| crystal | space group | case | theory | remark | result |
|---|---|---|---|---|---|
| Zr8AlIn | P4/m | - | MACE-MPA-0 (machine-learned potential) | - | transverse speed of sound in a polycrystal 2.326 km/s; elastic Debye temperature 277.6 K |
| rhombohedral La2AsTe | R-3m | - | HSE06 | - | formation energy -1.89 eV per atom |
| trigonal Pb5Ge4Si3 | P3m1 | - | PET-OMat-S (machine-learned potential) | - | shear modulus (Hill average) 9.75 GPa; Young's modulus (Hill average) 27.12 GPa; elastic constant C11 54.27 GPa; elastic constant C12 25.41 GPa; elastic constant C13 38.43 GPa; elastic constant C33 71.85 GPa |
| In3GaAsPSb2 | Cm | - | PBEsol | - | shear modulus (Hill average) 25.98 GPa; Young's modulus (Hill average) 66.93 GPa; highest zone-centre vibration of the computed cell 327.8 cm⁻¹; energy of mixing from In3GaAs2Sb2 and In3GaP2Sb2 in the Cm structure -0.930 meV/atom; Poisson's ratio (Hill average) 0.288; Vickers hardness (empirical estimate) 3.923 GPa |
| rhombohedral indium gallium phosphide (InGaP2) | R3m | - | PET-OMAD-S (machine-learned potential) | - | volume 22.7 Å³ per atom |
| Rb2BrI | R-3m | - | PBEsol | - | theoretical band gap 3.74 eV |
| YAgO2 | C2/m | - | MACE-MPA-0 (machine-learned potential) | - | bulk modulus 94 GPa |
| Hf3ZrCN3 | P4/mmm | - | PBEsol | - | elastic constant C33 596.1 GPa; elastic constant C44 145.7 GPa; Poisson's ratio (Hill average) 0.229; longitudinal speed of sound in a polycrystal 6.496 km/s; transverse speed of sound in a polycrystal 3.850 km/s; elastic Debye temperature 558.6 K |
| L21 MnFe2Ga | - | - | HSEsol | not the ground state | density of states within about 0.2 eV of the Fermi level 0.674 states/eV per atom; spin polarisation near the Fermi level -66.89 %; largest spin moment on one atom 3.893 μB |
| MgCu2SnTe3Se | Cm | - | vdW-DF-cx | - | volume 28.6 Å³ per atom |
| rhombohedral B3AlNSb3 | R3m | - | HSE06 | - | theoretical band gap 0.00 eV |
| cubic barium niobium tin oxide (Ba2NbSnO6) | Fm-3m | - | PBEsol | doubtful: the cell and its end members may not have kept one structure | energy of mixing from BaNbO3 and BaSnO3 in the Pm-3m structure 64.31 meV/atom |
| orthorhombic Ga3AlP2N2 | Amm2 | - | r²SCAN | - | volume 15.3 Å³ per atom |
| Cu2Al2Se3Te | C2 | - | PET-MAD-S 1.6 (machine-learned potential) | - | bulk modulus 62 GPa |
| trigonal Sr-Mg-Ag-Zn compound SrMgAg2Zn2 | P-3m1 | - | r2SCAN+rVV10 | - | volume 21.3 Å³ per atom |
| cubic Ni-Au-Sn compound Ni2AuSn | Fm-3m | - | PET-OMAD-S (machine-learned potential) | without LO-TO splitting | highest zone-center phonon 204 cm⁻¹ |
| cubic Au-Ag-In compound AuAgIn | F-43m | - | HSE06 | - | volume 22.6 Å³ per atom |
| hexagonal titanium tin telluride (Ti6SnTe2) | P-62m | - | r²SCAN | - | theoretical band gap 0.00 eV |
| tetragonal magnesium mercury sulfide (MgHg4S5) | I-4m2 | - | PET-MAD-S 1.6 (machine-learned potential) | - | shear modulus (Hill average) 13.54 GPa; Young's modulus (Hill average) 37.54 GPa; elastic constant C11 78.69 GPa; elastic constant C12 36.28 GPa; elastic constant C13 50.22 GPa; elastic constant C33 63.07 GPa |
| Cu2FeSiS4 | I-42m | - | r²SCAN | not the ground state | magnetic moment 0.50 μB per atom |
| orthorhombic Rh-Cu compound RhCu3 | Pmmm | - | PBEsol+SOC | - | density of states within about 0.2 eV of the Fermi level 0.872 states/eV per atom |
| trigonal cobalt indium germanide (Co2InGe2) | P-3m1 | - | PBEsol | - | formation energy -0.11 eV per atom |
| hafnon (HfSiO4) | - | (001) biaxial strain, ε = +2% | LDA | - | theoretical smallest direct gap 5.545 eV |
| tetragonal Ca-La-Zn compound CaLaZn | I4mm | - | HSE06 | - | formation energy -0.17 eV per atom |